First-principles data

When Co2 V1 Zr3 in Fmm2, #42 is calculated with PBEsol, the density of states within about 0.4 eV of the Fermi energy is 1.302 states/eV per atom and the max. Γ phonon freq. (computed cell) is 233.2 cm^-1. When Al1 Mo1 N2 in I41/amd, #141 is calculated with PET-OMat-S (machine-learned potential) (remark: without LO-TO splitting), the top zone-centre optical mode is 667 cm^-1. We ran LDA on Mn7Al2 in P-3m1 and found that its calculated bandgap is 0.00 eV. When YTiAl4 in F-43m is calculated with MACE-MPA-0 (machine-learned potential), the bulk modulus is 104 GPa.